RuO3 adsorbed on Ru(0001) with an N precoverage of 5.9 nm⁻², 1.02 nm² surface supercell
functional: rev-vdW-DF2
shortest ruthenium-ruthenium bond from adsorbate to surface: 2.54 Å
minimum bond length from adsorbed-species oxygen to surface ruthenium: 1.96 Å
maximum Ru-O bond length within the adsorbate: 1.95 Å

uncovered Ge(100)-p(2×2) with buckled surface dimers, reaction MoO2Cl2 → MoO2Cl* + Cl* (dissociative adsorption), surface cell area 1.28 nm²
functional: RPBE//r2SCAN+rVV10
remark: not checked against measurements
energy of adsorption before reaction, with negative values for bound states: -0.31 eV
reaction energy from separated reactants to product: -0.71 eV
best-site reaction energy, separated reactants to product (best of the sites found): -0.71 eV

hydroxylated monoclinic HfO2(-111), with 2.3 terminal OH and 2.3 bridging OH per nm², Cl atom (bonded to Mo, and to Hf of the surface; Cl-Mo 2.46 Å, Cl-surface Hf 2.72 Å) of intact adsorbed MoOCl4, coverage 0.76 per nm²
functional: HSE06 ΔSCF on r2SCAN+rVV10 geometries
remark: not checked against measurements; partly dissociated, with a bond stretched by over 18%; a bond of the surface opens
Cl 2p3/2 CLS vs. Mo-bonded Cl in gas-phase MoOCl4: -1.99 eV

amorphous Si3N4 with 4.3 NH2 and 4.3 NH per nm², reaction [C5H7O2]* + Hf(MeCp)2Me2 → Me* + [C5H7O2]Hf(MeCp)2Me (Hf(MeCp)2Me2 = dimethylbis(methylcyclopentadienyl)hafnium) at a full inhibitor layer of acetylacetone (enol) (bound by Hacac + NH2* → C5H7O2* + NH3; 3.4 per nm²), less one molecule per cell,, 1.16 nm² cell
functional: ωB97M-V//r2SCAN+rVV10
remark: not checked against measurements; from a constrained structure, not a true saddle; its edge-sharing tetrahedra may be unusually reactive; one patch of a glass that a learned potential made; the slab has a lower form
ΔE_TS (vs. separated reactants): 3.19 eV
E_TS − E_IS, with the adsorbed state as initial state (IS): 4.24 eV

single W atom on Se-deficient freestanding monolayer 1H-WSe2, one Se atom removed from the top surface, adsorption from the upper side, 80 sheet atoms per supercell
functional: r2SCAN+rVV10
HOMO level, with the atom-side vacuum level as zero: -4.50 eV
lowest unoccupied eigenvalue aligned to the electrostatic vacuum potential on the atom's side: -3.95 eV

ScGe2 (Cmcm), r2SCAN structure, axes c < a < b
functional: r2SCAN + SOC + Boltzmann transport with a constant mean free path
remark: the same calculation in r2SCAN missed its lab check; a component's sign depends on the scattering that is assumed; so anisotropic that a polycrystal's value can lie far from the mean
initial slope dρ_H/dB of the ordinary Hall resistivity for B ∥ a at 295 K (negative if electron-like): 1.33 ×10⁻¹⁰ m³/C
ordinary low-field Hall coefficient R_H for B ∥ b at 295 K (negative for electrons): 0.913 ×10⁻¹⁰ m³/C
low-field ordinary Hall coeff. (295 K, B ∥ c, n-type negative): 3.71 ×10⁻¹⁰ m³/C
low-field ordinary Hall constant at 295 K, averaged over field directions (positive if hole-like): 1.99 ×10⁻¹⁰ m³/C

a-Al2O3 with an OH site density of 7.2 sites/nm², reaction O-[C3H9Si]* + AlMe2(OiPr) → O-AlMe(OiPr)* + [C3H9Si]Me (AlMe2(OiPr) = isopropoxodimethylaluminium) at a full inhibitor layer of (dimethylamino)trimethylsilane (bound by SiMe3(NMe2) + H* → SiC3H9* + C2H7N; 2.7 per nm²), less one molecule per cell,, 1.11 nm² periodic slab, gas held at 10 Pa
functional: transition-state theory on r2SCAN+rVV10
remark: not checked against measurements; a higher saddle may lie on the way; one patch of a glass that a learned potential made; the slab has a lower form; with estimated vibrations
common logarithm of the net per-site reaction rate in s⁻¹ at 150 °C, competition from other reactions ignored: -11.2
common logarithm of the net per-site reaction rate in s⁻¹ at 250 °C, competition from other reactions ignored: -6.5
common logarithm of the net per-site reaction rate in s⁻¹ at 350 °C, competition from other reactions ignored: -3.4

a-MoO3 surface (4.1 OH nm⁻²) representing the native oxide of molybdenum, tetrakis(dimethylamido)hafnium adsorbed, 1.46 nm² periodic slab, gas held at 10 Pa
functional: transition-state theory on optB88-vdW//r2SCAN+rVV10
remark: not checked against measurements; an electron probably moves on adsorption; one patch of a glass that a learned potential made
log10 of the equilibrium fractional coverage by the intact molecule at 250 °C, ignoring reactions: 0.0